First-principles data

compound; space group; system; method; remark; result; expt.
Al2AsSb; F-43m, No. 216; under biaxial strain of -0.5% in the (001) plane; DFT-PBE; -; hole conductivity effective mass (directional harmonic mean) 0.194 m₀; -
ZnBa2S3; Pnma, No. 62; under biaxial strain of -1.5% in the (001) plane; WC; -; "hole conductivity effective mass (directional harmonic mean) 0.726 m₀; ΔE vs. the undeformed cell 3.286 meV atom⁻¹; average in-plane stress (tensile positive) -1.413 GPa"; -
SnMgO2; P4mm; -; DFT-PBEsol; doubtful; hole conductivity effective mass (directional harmonic mean) 1.688 m₀; -
Y2Tl2S3O; Pm, No. 6; -; DFT-r2SCAN; -; hole conductivity effective mass (directional harmonic mean) 0.453 m₀; -
GaBaLiP2; I-4m2, No. 119; -2% uniaxial deformation along [001]; PBE+D3; -; "hole conductivity effective mass (directional harmonic mean) 0.246 m₀; ΔE vs. the undeformed cell 2.161 meV atom⁻¹; uniaxial stress (+ tensile, − compressive) -1.588 GPa"; -
alpha-gallium phosphate; P3121, No. 152; -; DFT-r2SCAN; doubtful; hole conductivity effective mass (directional harmonic mean) 6.566 m₀; -
Li2HSeCl; Imma, No. 74; -; DFT-PBE; -; "hole conductivity effective mass (directional harmonic mean) 1.129 m₀; shear modulus (VRH average) 4.88 GPa; E_VRH 12.98 GPa; frequency of the highest optical mode at Γ in the computed cell 2351 1/cm; Poisson's ratio (Voigt–Reuss–Hill average) 0.330; v_L (polycrystal) 3.057 km/s"; -
cuprite (cuprous oxide); -; sheared by +4.5% between the [001] and [110] axes; PBE+D3(BJ); -; hole conductivity effective mass (directional harmonic mean) 0.450 m₀; unstrained Cu2O (Pn-3m): hole mass 0.56 m_e
AlInPAs; R3m, No. 160; under biaxial strain of -1% in the (0001) plane; AM05; -; hole conductivity effective mass (directional harmonic mean) 0.160 m₀; -
wurtz-stannite SnCdLi2S4; -; under biaxial strain of +2.4% in the (001) plane; DFT (LDA); -; hole conductivity effective mass (directional harmonic mean) 0.550 m₀; -
ZrPb2SiO6; Amm2, No. 38; -; DFT-PBEsol; -; hole conductivity effective mass (directional harmonic mean) 0.427 m₀; -
AlB7N8; Cm, No. 8; under an applied pressure of 1 GPa; DFT (LDA); doubtful; hole conductivity effective mass (directional harmonic mean) 1.069 m₀; -